formula	case	theory	Bader charge of the In atom [e]	total Bader charge of the ligands [e]	outward displacement of the In atom [Å]	length of the In atom's shortest bond to the surface [Å]	number of the In atom's remaining bonds to the surface
In2O3(111) (bixbyite, Ia-3, fluorinated surface, 3.4 F/nm²)	top In atom (originally bonded to 3 O and 3 F) carrying 2 OH (the surface has 2 F fewer), surface area of 1.78 nm² per cell	r2SCAN+rVV10	1.99	-1.34	0.03	2.12	4